DFT results

Crystal & Case & Functional & Remark & Stable defect charge at E$_F$ − E$_V$ = 0, with E$_V$ that of Si$_{0.5}$Ge$_{0.5}$ [e] & Stable defect charge state at E$_F$ = E$_C$ of Si$_{0.5}$Ge$_{0.5}$ [e] \\
\hline
Si vacancy with added H near the interface of pseudomorphic Si0.5Ge0.5 on Si(001) & 3.4 Å into the Si from interface 1 & HISS & one site in one model; shallow levels aren't counted & 0.00 & -2 \\
interstitial hydrogen near the SiO$_2$-on-Si$_{0.5}$Ge$_{0.5}$(001) interface, Si$_{0.5}$Ge$_{0.5}$ strained to Si & 0.4 Å into the amorphous SiO2 from interface 2, bonded to 1 Si at charge +1, bonded to 1 Si at charge -1 & TASK & one site in one model; shallow levels aren't counted; includes a wider rearrangement of the stack; its rebonding leaves an atom further out short of a bond; its depth differs with its charge & 1 & -1 \\